DFT results

Within HSE, Bi1 Ge1 S1 (C2/m) is found to have a calculated band-gap energy of 0.00 eV. Mn8 Ta3 Zn1 (P3m1) was studied in rev-vdW-DF2, where its calculated band-gap energy equals 0.00 eV.